First-principles data

Within r2SCAN+rVV10, the reaction Na-O + H2 → Na-H + H-O of one molecule with one Na-O bond in amorphous Na2Si2O5 (at one 2.41 Å bond picked for a low transition state, with the attacked Na bonded to 4 O, and the leaving O to 1 Si and 4 Na at angles of 76°, 89°, 112° and 137° to the bond, with the molecule beside it, before it reacts) (remark: a learned potential made the glass) is found to have a d(Na–O) between the attacked and leaving atoms of 2.41 angstrom, a distance from the molecule-derived attacking H to the attacked Na site of 2.48 angstrom, an internuclear distance r between the attacking and transferred H atoms of the molecule of 0.75 angstrom and an O···H distance (leaving atom to transferred atom) of 2.85 angstrom.